Computed values

compound  case  functional  remark  result
HfO2(-111) (monoclinic, fluorinated surface, 18.3 F/nm²)  reaction Hf* + 4 F* + 2 NH3(g) → Hf vacancy + HfF2(NH2)2(g) + 2 HF(g) at a top Hf atom (originally bonded to 6 F; already out on the surface, 6.3 Å from its lattice site), after surface restructuring, in a cell of 1.31 nm²  ωB97M-V//r2SCAN+rVV10  r2SCAN+rVV10 missed its lab check on which materials etch; the surface has many rebuilt forms, and lower ones may exist; the surface is metastable, as it has a lower form  energy change of the overall reaction per etched atom 4.90 eV
metal-ferroelectric-metal stack of (111)-oriented Pca2_1 Hf0.5Zr0.5O2 and Pt(111) electrodes at zero bias  6 cation planes thick, ordered alloy, fcc Pt strained to fit the film, abrupt single-domain model, polarization counted from cubic fluorite, with W in place of all the outermost cations and 1 O added for each outermost cation at its top interface, polarized away from the top interface  r2SCAN+rVV10  not checked against measurements; an electrode reconstructed; the film became distorted at an interface  out-of-plane polarization at the film center normalized to the bulk value 101 %
amorphous gallium zinc oxide with an atomic Ga:Zn ratio of 5:1  Ga atom (with a share of the trapped electrons; neighbours O at 1.87, 1.91 and 1.97 Å; nearest metal Ga at 2.40 Å; 1.56 Å from the defect) at an O vacancy holding one H (charge -1; as H on metal; the missing O was bonded to 3 Ga; nearest metals Ga at 1.6 Å, Ga at 1.7 Å, Ga at 2.1 Å, Ga at 3.2 Å and Ga at 3.6 Å)  HSE06 on r2SCAN geometries  such values missed their lab check; a learned potential made the glass; metals trap two of the electrons  C_Q (e²qQ/h) of ⁷¹Ga -33.0 MHz; η_Q 0.71
SiHMe3 adsorbed on Si0.5Ge0.5(100), with OH on each dimer's Si and H on its Ge, on alternate sides of the row  molecularly adsorbed at 0.82 per nm²  RPBE-D3//r2SCAN+rVV10  not checked against measurements; one random arrangement of the alloy; at best metastable, as a reacted form is lower in r2SCAN+rVV10  adsorption energy (negative if bound) -0.40 eV